crystal	space group	functional	result
triclinic BiCu<sub>16</sub>Zn<sub>7</sub>GaGe<sub>7</sub>S<sub>32</sub>	P1	r²SCANh	density ρ 4.51 g/cm^3; energy above the convex hull of competing phases 21 meV/atom
monoclinic CdGa<sub>4</sub>S<sub>7</sub>	C2	r²SCAN	density ρ 3.82 g/cm^3; energy above the convex hull of competing phases 10 meV/atom; atomisation energy per atom 3.56 eV per atom